DFT results

According to mBEEF, Nb4W2Mo3 (P-3m1) has a calculated band gap of 0.0 eV.
At the PET-OMat-S+D3(BJ) (machine-learned potential) level, SnCdLi₂S₃Se (Cm) shows a ΔHf of -0.9 eV per atom.
According to r²SCAN, Sr4Ti3O10 (I4/mmm) (-1.6% biaxial strain in the (110) plane) has a volume per atom of 12 Å3/atom.
At the GGA-PBEsol level, hafnium indium nitride (Hf₂InN) (P6₃/mmc) shows a bulk modulus B of 157 GPa.